Simulation summary

At the DFT (LDA) level, Au substituting for Ru in RuRh2Pd in P4/mmm (1 in 8) shows a DOS near EF (about ±0.4 eV) of 1.220 states/eV per atom. At the M11-L level, orthorhombic TiPd martensite shows a DOS near EF (about ±0.4 eV) of 1.306 states/eV per atom. At the r2SCAN+rVV10 level, a substitutional S impurity at the O site (5-fold site) in LaFeO3 in Imma, #74 (with 16.7% sulfur) (remark: doubtful: the average over energy may be far from the value at the Fermi level itself, and can even change the other way) shows a DOS near EF (about ±0.4 eV) of 0.189 states/eV per atom and a spin polarisation near the Fermi level of -57.24 %. At the r2SCAN+rVV10 level, a substitutional Ti impurity at the Mn site in MnCoNi2 in P4/mmm, #123 (1 in every 8 substituted) (remark: doubtful) shows a DOS near EF (about ±0.4 eV) of 0.624 states/eV per atom, a spin polarisation near the Fermi level of -43.82 %, a cell spin magnetic moment of 49.21 μB and a largest local spin magnetic moment μ_spin of 3.629 μB. According to r2SCAN+rVV10, a neutral W-on-Ta antisite defect (6-fold site) in TaWS3Te in P1, #1 (24-atom simulation cell) has a DOS near EF (about ±0.4 eV) of 0.353 states/eV per atom. According to DFT-r2SCAN, a substitutional Ga impurity at the Sn site in La2Pt3Al4Sn in P-4m2, #115 (1 in every 4 substituted) has a DOS near EF (about ±0.4 eV) of 0.567 states/eV per atom. At the DFT-PBEsol level, Co2Cu2Al3 in Cm shows a DOS near EF (about ±0.4 eV) of 0.581 states/eV per atom, a spin polarisation near the Fermi level of -33.07 % and a largest local spin magnetic moment μ_spin of 0.861 μB. At the DFT-r2SCAN level, Mg3Hf3Zr in P63/m, #176 shows a DOS near EF (about ±0.4 eV) of 0.793 states/eV per atom.